Calculated properties

| Crystal | Case | Method | Remark | Eb relative to 4 free H atoms (positive if bound), at fixed charge q = 0 [eV] | Binding energy (positive if bound) relative to 4 free H atoms (Fermi level at the VBM of 4H-SiC) [eV] | Binding energy (positive if bound) relative to 4 free H atoms (Fermi level at mid-gap of 4H-SiC) [eV] |
|---|---|---|---|---|---|---|
| a Si vacancy with added 4 H near the interface of SiO2 on the polar faces of 4H-SiC | 0.7 Å into the 4H-SiC from interface 1, the Si face, (0001), of 4H-SiC against SiO2 | HISS | one site in one model; the defect moves or rebonds away from this site; includes a wider rearrangement of the stack; not checked against measurements | 16.14 | 12.07 | 15.29 |